cubic ruthenium aluminide (No. 221), vacancy-mediated migration of bismuth, substitutional on the Al site, paired with V_Al
functional: PBEsol on r2SCAN geometries
remark: the same calculation in r2SCAN missed its lab check; a structure wasn't relaxed in its final electronic state; an upper bound; the vacancy wasn't relaxed in its final electronic state
Q at fixed vacancy concentration: 2.89 eV

cubic hafnium carbide (No. 225), vacancy-mediated migration of manganese, substitutional on the Hf site, paired with V_Hf
functional: PBEsol on r2SCAN geometries
remark: the same calculation in r2SCAN missed its lab check; a lower path may be missing
Q at fixed vacancy concentration: 3.67 eV

hexagonal tantalum diboride (No. 191), vacancy-mediated migration of bismuth, substitutional on the Ta site, paired with V_Ta
functional: optB86b-vdW on r2SCAN geometries
remark: the same calculation in r2SCAN missed its lab check
Q at fixed vacancy concentration: 5.46 eV

cubic trimolybdenum silicide (No. 223), vacancy-mediated migration of calcium, substitutional on the Mo site, paired with V_Mo
functional: RPBE on r2SCAN geometries
remark: the same calculation in r2SCAN missed its lab check
Q at fixed vacancy concentration: 2.37 eV

cubic rhodium aluminide (No. 221), vacancy-mediated migration of potassium, substitutional on the Al site, paired with V_Al
functional: optB86b-vdW on r2SCAN geometries
remark: the same calculation in r2SCAN missed its lab check; an upper bound
Q at fixed vacancy concentration: 1.86 eV

orthorhombic titanium disilicide (No. 63), vacancy-mediated migration of cadmium, on the Si site, paired with a V_Si, axes a < c < b
functional: optB86b-vdW on r2SCAN geometries
remark: the same calculation in r2SCAN missed its lab check
Q at fixed vacancy concentration: 0.62 eV

cubic intermetallic IrAl (No. 221), vacancy-mediated migration of antimony, substitutional on the Al site, paired with V_Al
functional: r2SCAN
remark: this method missed its lab check; the ideal crystal is unstable in this method; may not be converged with the cell's size; an upper bound
Q at fixed vacancy concentration: 1.40 eV

cubic nickel monoaluminide (No. 221), vacancy-mediated migration of calcium, substitutional on the Al site, paired with V_Al
functional: optB86b-vdW on r2SCAN geometries
remark: the same calculation in r2SCAN missed its lab check
Q at fixed vacancy concentration: 1.50 eV

Ru2Al3 (I4/mmm), Mo migration by the vacancy mechanism, on Ru's site, paired with a vacancy of Ru
functional: r2SCAN
remark: this method missed its lab check; an upper bound
Q at fixed vacancy concentration: 2.93 eV

hexagonal vanadium nitride (No. 187), vacancy-mediated migration of beryllium, substitutional on the N site, paired with V_N
functional: optB86b-vdW on r2SCAN geometries
remark: the same calculation in r2SCAN missed its lab check; a structure wasn't relaxed in its final electronic state
Q at fixed vacancy concentration: 2.00 eV

orthorhombic rhodium silicide (No. 62), vacancy-mediated migration of antimony, at a Si lattice site with a paired Si vacancy, cell axes ordered b < a < c
functional: RPBE on r2SCAN geometries
remark: the same calculation in r2SCAN missed its lab check
Q at fixed vacancy concentration: 1.04 eV

tetragonal Ti$_{2}$CN (No. 141), vacancy-mediated migration of scandium, atomically ordered alloy, impurity substituting for titanium and paired with a vacant titanium site
functional: RPBE on r2SCAN geometries
remark: the same calculation in r2SCAN missed its lab check
Q at fixed vacancy concentration: 4.21 eV

cubic trinickel silicide (No. 221), vacancy-mediated migration of magnesium, substitutional on the Ni site, paired with V_Ni
functional: optB86b-vdW on r2SCAN geometries
remark: the same calculation in r2SCAN missed its lab check; an upper bound
Q at fixed vacancy concentration: 0.86 eV

tetragonal dititanium nitride (No. 136), vacancy-mediated migration of bismuth, substitutional on the Ti site, paired with V_Ti
functional: RPBE on r2SCAN geometries
remark: the same calculation in r2SCAN missed its lab check
Q at fixed vacancy concentration: 0.32 eV

orthorhombic iridium monosilicide (No. 62), vacancy-mediated migration of nickel, at an Ir lattice site with a paired Ir vacancy, cell axes ordered b < a < c
functional: RPBE on r2SCAN geometries
remark: the same calculation in r2SCAN missed its lab check; an upper bound
Q at fixed vacancy concentration: 2.72 eV

cubic intermetallic OsAl (No. 221), vacancy-mediated migration of iridium, substitutional on the Os site, paired with V_Os
functional: optB86b-vdW on r2SCAN geometries
remark: the same calculation in r2SCAN missed its lab check; an upper bound
Q at fixed vacancy concentration: 2.82 eV

hexagonal molybdenum monocarbide (No. 187), vacancy-mediated migration of platinum, substitutional on the C site, paired with V_C
functional: RPBE on r2SCAN geometries
remark: the same calculation in r2SCAN missed its lab check; an upper bound
Q at fixed vacancy concentration: 2.00 eV

tetragonal tungsten disilicide (No. 139), vacancy-mediated migration of palladium, substitutional on the Si site, paired with V_Si
functional: PBEsol on r2SCAN geometries
remark: the same calculation in r2SCAN missed its lab check; may not be converged with the cell's size
Q at fixed vacancy concentration: 0.79 eV

orthorhombic zirconium disilicide (No. 63), vacancy-mediated migration of gold, on Si's site, paired with a Si vacancy, axes c < a < b
functional: optB86b-vdW on r2SCAN geometries
remark: the same calculation in r2SCAN missed its lab check
Q at fixed vacancy concentration: 1.46 eV

cubic intermetallic Mo$_{3}$Al (No. 223), vacancy-mediated migration of zinc, substitutional on the Mo site, paired with V_Mo
functional: PBEsol on r2SCAN geometries
remark: the same calculation in r2SCAN missed its lab check; an upper bound
Q at fixed vacancy concentration: 2.54 eV

tetragonal molybdenum disilicide (No. 139), vacancy-mediated migration of scandium, substitutional on the Mo site, paired with V_Mo
functional: optB86b-vdW on r2SCAN geometries
remark: the same calculation in r2SCAN missed its lab check; may not be converged with the cell's size; an upper bound
Q at fixed vacancy concentration: 5.68 eV

orthorhombic dinickel silicide (No. 62), vacancy-mediated migration of germanium, at a Ni lattice site with a paired Ni vacancy, cell axes ordered b < a < c
functional: RPBE on r2SCAN geometries
remark: the same calculation in r2SCAN missed its lab check
Q at fixed vacancy concentration: 0.71 eV

hexagonal pentatitanium trisilicide (No. 193), vacancy-mediated migration of iridium, substitutional on the Ti site, paired with V_Ti
functional: optB86b-vdW on r2SCAN geometries
remark: the same calculation in r2SCAN missed its lab check
Q at fixed vacancy concentration: 2.62 eV

hexagonal molybdenum phosphide (No. 187), vacancy-mediated migration of silicon, substitutional on the P site, paired with V_P
functional: r2SCAN
remark: this method missed its lab check
Q at fixed vacancy concentration: 1.98 eV

hexagonal vanadium aluminum carbide (No. 194), vacancy-mediated migration of tin, substitutional on the Al site, paired with V_Al
functional: RPBE on r2SCAN geometries
remark: the same calculation in r2SCAN missed its lab check
Q at fixed vacancy concentration: 0.43 eV

cubic zirconium nitride (No. 225), vacancy-mediated migration of osmium, substitutional on the N site, paired with V_N
functional: PBEsol on r2SCAN geometries
remark: the same calculation in r2SCAN missed its lab check
Q at fixed vacancy concentration: 3.13 eV

hexagonal niobium nitride (No. 187), vacancy-mediated migration of palladium, substitutional on the Nb site, paired with V_Nb
functional: RPBE on r2SCAN geometries
remark: the same calculation in r2SCAN missed its lab check
Q at fixed vacancy concentration: 1.91 eV

cubic intermetallic RuTi (No. 221), vacancy-mediated migration of palladium, substitutional on the Ru site, paired with V_Ru
functional: PBEsol on r2SCAN geometries
remark: the same calculation in r2SCAN missed its lab check; an upper bound
Q at fixed vacancy concentration: 3.91 eV

RuSi (Pm-3m), Zn migration by the vacancy mechanism, on Si's site, paired with a vacancy of Si
functional: r2SCAN
remark: this method missed its lab check; may not be converged with the cell's size
Q at fixed vacancy concentration: 2.28 eV

hexagonal titanium diboride (No. 191), vacancy-mediated migration of osmium, substitutional on the Ti site, paired with V_Ti
functional: PBEsol on r2SCAN geometries
remark: the same calculation in r2SCAN missed its lab check; may not be converged with the cell's size
Q at fixed vacancy concentration: 5.25 eV

tetragonal titanium trialuminide (No. 139), vacancy-mediated migration of niobium, starting from Nb_Al + V_Al, lowest-energy pair with Nb moved to the Ti site
functional: optB86b-vdW on r2SCAN geometries
remark: the same calculation in r2SCAN missed its lab check
Q at fixed vacancy concentration: 0.96 eV

ZrC (Fm-3m), Os migration by the vacancy mechanism, on C's site, paired with a vacancy of C
functional: optB86b-vdW on r2SCAN geometries
remark: the same calculation in r2SCAN missed its lab check
Q at fixed vacancy concentration: 1.62 eV